| formula | symmetry | system | method | net spin moment [μB per atom] |
|---|---|---|---|---|
| ferberite (FeWO4) | P2/c | +2.25% biaxial strain in the (001) plane | r2SCAN meta-GGA | 0.67 |